{"compound": "BaMgGe", "space_group": "P4/nmm, No. 129", "system": "p-type carriers", "method": "r2SCAN + spin-orbit coupling", "remark": "The undoped crystal's own electrons and holes change the coefficient by 10 μV/K or more up to 10²⁰ per cm³ at 300 K, up to 10²⁰ at 600 K and up to 10²¹ at 900 K, and the second set's often at heavier doping and lower temperature too. Those values hang on the overlap, and on giving electrons and holes the same relaxation time. r2SCAN can close a real gap. HSE06 gives these bands no gap", "300 K Seebeck coefficient when doped to 1e+18 carriers per cubic centimeter [μV K⁻¹]": 14, "300 K Seebeck coefficient when doped to 1e+19 carriers per cubic centimeter [μV K⁻¹]": 14, "300 K Seebeck coefficient when doped to 1e+20 carriers per cubic centimeter [μV K⁻¹]": 16, "300 K Seebeck coefficient when doped to 1e+21 carriers per cubic centimeter [μV K⁻¹]": 21}
{"compound": "Ca2Pt2Ga", "space_group": "C2/c", "method": "r2SCAN meta-GGA", "remark": "without LO-TO splitting", "maximum zone-center phonon frequency (no LO-TO splitting) [cm⁻¹]": 236}
{"compound": "orthorhombic cesium molybdate", "method": "r2SCAN meta-GGA", "high-frequency dielectric constant": 2.72, "ionic dielectric constant ε_ion": 4.60, "index of refraction": 1.65, "birefringence δ": 0.013, "sub-bandgap reflectance": 0.060, "optical polarizability [Å³ per formula unit]": 14.1}
{"compound": "HfV3O9", "space_group": "Cc, No. 9", "method": "r2SCAN+U", "closest V–O contact distance [Å]": 1.68, "closest Hf–O contact distance [Å]": 2.05}
{"compound": "Cd2TeS", "space_group": "I-42d, No. 122", "method": "r2SCAN+rVV10", "mean vibrational wavenumber of the Cd sublattice [cm⁻¹]": 97, "mean vibrational wavenumber of the Te sublattice [cm⁻¹]": 110, "mean vibrational wavenumber of the S sublattice [cm⁻¹]": 243}
{"compound": "rubidium fluorosulfite", "space_group": "P2_1/m, No. 11", "method": "r2SCAN meta-GGA", "lattice vibrational free energy at 50 K [meV atom⁻¹]": 60, "lattice vibrational free energy at 100 K [meV atom⁻¹]": 54, "lattice vibrational free energy at 200 K [meV atom⁻¹]": 34, "lattice vibrational free energy at 298 K [meV atom⁻¹]": 5, "lattice vibrational free energy at 600 K [meV atom⁻¹]": -120, "lattice vibrational free energy at 1000 K [meV atom⁻¹]": -341}
{"compound": "Sr2CaS3", "space_group": "P-3m1", "method": "r2SCAN+rVV10", "average self-force constant of Sr [N/m]": 93, "average self-force constant of Ca [N/m]": 80, "average self-force constant of S [N/m]": 86}
{"compound": "Rb2LiPO4", "space_group": "Cmc2_1, No. 36", "method": "r2SCAN meta-GGA", "electron Fröhlich coupling constant": 3.66, "Eb (electron polaron) [meV]": 147, "electron polaron effective mass [m0]": 1.1, "mean polar LO phonon energy [meV]": 38}
{"compound": "μ-Nb6Co7", "system": "for T = 300 K", "method": "r2SCAN meta-GGA", "100 × F_cubic/F_harmonic at classical thermal displacements": 12, "percentage contribution of four-phonon processes to the scattering of heat-carrying phonons": 6, "Wigner coherence term as a percentage of total κL": 2}
{"compound": "AgInHfS4", "space_group": "Imma, No. 74", "system": "p-type carriers", "method": "r2SCAN + spin-orbit coupling", "remark": "The undoped crystal's own electrons and holes change the coefficient by 10 μV/K or more up to 10¹⁸ per cm³ at 900 K, and the second set's often at heavier doping and lower temperature too. Those values hang on the gap, and on giving electrons and holes the same relaxation time. r2SCAN usually makes a gap too narrow. HSE06 gives these bands a gap of 1.55 eV", "300 K Seebeck coefficient when doped to 1e+18 carriers per cubic centimeter [μV K⁻¹]": 540, "300 K Seebeck coefficient when doped to 1e+19 carriers per cubic centimeter [μV K⁻¹]": 350, "300 K Seebeck coefficient when doped to 1e+20 carriers per cubic centimeter [μV K⁻¹]": 206, "300 K Seebeck coefficient when doped to 1e+21 carriers per cubic centimeter [μV K⁻¹]": 98}
{"compound": "molybdenum sulfide selenide", "space_group": "P-6m2, No. 187", "system": "for T = 300 K", "method": "r2SCAN+rVV10", "frequency at 50% cumulative lattice thermal conductivity for 100 nm grains [cm⁻¹]": 108, "frequency at 90% cumulative lattice thermal conductivity for 100 nm grains [cm⁻¹]": 167}
{"compound": "SrCu2O3", "space_group": "Cmmm, No. 65", "method": "PBEsol+U", "frequency of the strongest IR mode [cm⁻¹]": 506, "integrated intensity of the strongest infrared absorption band [km/mol]": 1192, "total infrared absorption intensity [km/mol]": 3243, "highest polar longitudinal optical phonon frequency [cm⁻¹]": 655}
{"compound": "SnGe3S4", "space_group": "Pm, No. 6", "system": "p-type carriers", "method": "HSE06 + spin-orbit coupling", "peak τ-scaled power factor σS²/τ at room temperature [×10¹⁰ W/(m K² s)]": 11, "peak τ-scaled power factor σS²/τ at 600 K [×10¹⁰ W/(m K² s)]": 29, "peak τ-scaled power factor σS²/τ at 900 K [×10¹⁰ W/(m K² s)]": 44}
{"compound": "Mg3Nb6O11", "space_group": "P-3m1, No. 164", "method": "r2SCAN meta-GGA", "a-axis CTE at room temperature [ppm/°C]": 4.7, "thermal expansion coefficient along the b axis at room temperature [ppm/°C]": 4.7, "axial thermal expansivity αc at room temperature [ppm/°C]": 6.4}
{"compound": "half-Heusler ZrPdSn", "method": "r2SCAN meta-GGA", "maximum phonon frequency [cm⁻¹]": 215, "maximum longitudinal phonon frequency at the Gamma point [cm⁻¹]": 215, "average phonon frequency ⟨ω⟩ [cm⁻¹]": 153, "Debye temperature θD from the average phonon frequency [K]": 293, "largest phonon band gap [cm⁻¹]": 0, "vibrational zero-point energy [meV atom⁻¹]": 28.4}
{"compound": "Na2TiI6", "space_group": "P2_1/c, No. 14", "method": "r2SCAN meta-GGA", "orientationally averaged clamped-ion permittivity": 6.20, "average total dielectric constant (electronic + ionic)": 13.3, "average polar phonon energy [meV]": 24, "⟨ħω_ph⟩ [meV]": 12}
{"compound": "lead formate", "space_group": "P2_12_12_1, No. 19", "method": "r2SCAN and r2SCAN+rVV10", "remark": "signs depend on the cell's orientation", "ionic Pockels tensor component r63^ion [pm/V]": 1.31, "ionic Pockels tensor component r52^ion [pm/V]": 0.48, "ionic Pockels tensor component r41^ion [pm/V]": -0.26}
{"compound": "rock-salt ScN", "space_group": "Fm-3m", "method": "r2SCAN meta-GGA", "maximum phonon frequency [cm⁻¹]": 673, "maximum longitudinal phonon frequency at the Gamma point [cm⁻¹]": 656, "average phonon frequency ⟨ω⟩ [cm⁻¹]": 381, "Debye temperature θD from the average phonon frequency [K]": 731, "largest phonon band gap [cm⁻¹]": 0, "vibrational zero-point energy [meV atom⁻¹]": 70.9, "measured": "Debye temperature 721 K; ScN (Fm-3m): zone-centre LO phonon 677 cm⁻¹ (film)"}
{"compound": "NdFeO3", "space_group": "Pnma", "method": "r2SCAN+U", "rms displacement of Nd along the a axis at 298 K [Å]": 0.069, "rms displacement of Nd along the b axis at 298 K [Å]": 0.067, "r.m.s. amplitude of thermal vibration of Nd along the c-axis at T = 298 K [Å]": 0.070, "rms displacement of Fe along the a axis at 298 K [Å]": 0.063, "rms displacement of Fe along the b axis at 298 K [Å]": 0.061, "r.m.s. amplitude of thermal vibration of Fe along the c-axis at T = 298 K [Å]": 0.062}
{"compound": "Ba4HfTi3O12", "space_group": "I4mm, No. 107", "method": "r2SCAN meta-GGA", "remark": "signs depend on the cell's orientation", "frequency-doubling coefficient d33 [pm/V]": 5.41, "frequency-doubling coefficient d31 [pm/V]": 5.35}
{"compound": "Ti2Ag", "space_group": "I4/mmm", "system": "Ag 3d5/2 core level", "method": "HSE06 hybrid DFT", "core-level binding energy referenced to the Fermi level [eV]": 366.65}
{"compound": "CaCrP2O7", "space_group": "P-1, No. 2", "system": "for T = 600 K", "method": "r2SCAN+U", "frequency at 50% cumulative lattice thermal conductivity for 100 nm grains [cm⁻¹]": 83, "frequency at 90% cumulative lattice thermal conductivity for 100 nm grains [cm⁻¹]": 296}
{"compound": "Y2Ti2O5Se2", "space_group": "I4/mmm, No. 139", "method": "HSE06 + spin-orbit coupling", "intrinsic conductivity normalised by the relaxation time τ at 600 K [×10¹⁸ per Ω m s]": 0.00013, "intrinsic conductivity normalised by the relaxation time τ at 900 K [×10¹⁸ per Ω m s]": 0.0080}
{"compound": "Cs2NaYCl6", "space_group": "Fm-3m", "method": "r2SCAN and r2SCAN+rVV10", "static dielectric constant κ": 7.3}
{"compound": "SnO", "space_group": "Pca21", "method": "r2SCAN + spin-orbit coupling", "intrinsic a-axis conductivity normalised by the relaxation time τ at 900 K [×10¹⁸ per Ω m s]": 6.6e-05, "intrinsic electrical conductivity in the b direction divided by the relaxation time at 900 K [×10¹⁸ per Ω m s]": 0.00011, "intrinsic electrical conductivity in the c direction divided by the relaxation time at 900 K [×10¹⁸ per Ω m s]": 9.3e-05}
{"compound": "CsCr5S8", "space_group": "C2/m", "method": "r2SCAN meta-GGA", "constant-volume specific heat capacity at 298 K [J/g·K]": 0.477}
{"compound": "β-HfMo2O8", "space_group": "C2/c", "method": "HSE06 hybrid DFT", "high-frequency dielectric constant": 4.19, "index of refraction": 2.05, "birefringence δ": 0.053, "sub-bandgap reflectance": 0.118, "optical polarizability [Å³ per formula unit]": 17.5}
{"compound": "Mn2NbSe6", "space_group": "C2/m, No. 12", "method": "r2SCAN+rVV10", "maximum phonon frequency [cm⁻¹]": 280, "average phonon frequency ⟨ω⟩ [cm⁻¹]": 150, "Debye temperature θD from the average phonon frequency [K]": 289, "largest phonon band gap [cm⁻¹]": 0, "vibrational zero-point energy [meV atom⁻¹]": 28.0, "constant-volume specific heat capacity at 298 K [J/g·K]": 0.315}
{"compound": "Ba2AgSi3", "space_group": "Fddd, No. 70", "system": "p-type carriers", "method": "HSE06 + spin-orbit coupling", "peak τ-scaled power factor σS²/τ at room temperature [×10¹⁰ W/(m K² s)]": 12, "peak τ-scaled power factor σS²/τ at 600 K [×10¹⁰ W/(m K² s)]": 18, "peak τ-scaled power factor σS²/τ at 900 K [×10¹⁰ W/(m K² s)]": 15}
{"compound": "MgNb2S4", "space_group": "Pnnm, No. 58", "system": "for T = 600 K", "method": "r2SCAN meta-GGA", "median velocity of phonons carrying heat along the best-conducting direction [km s⁻¹]": 2.8, "median lifetime of the phonons responsible for heat conduction along the easiest heat-flow direction [ps]": 5.4}
{"compound": "GeNb2O6", "space_group": "C2/c", "system": "holes", "method": "HSE06 + spin-orbit coupling", "peak τ-scaled power factor σS²/τ at room temperature [×10¹⁰ W/(m K² s)]": 9.3, "peak τ-scaled power factor σS²/τ at 600 K [×10¹⁰ W/(m K² s)]": 16, "peak τ-scaled power factor σS²/τ at 900 K [×10¹⁰ W/(m K² s)]": 18}
{"compound": "SrEr2O4", "space_group": "Pnma, No. 62", "system": "for T = 600 K", "method": "r2SCAN meta-GGA", "frequency at 50% cumulative lattice thermal conductivity for 100 nm grains [cm⁻¹]": 74, "frequency at 90% cumulative lattice thermal conductivity for 100 nm grains [cm⁻¹]": 163}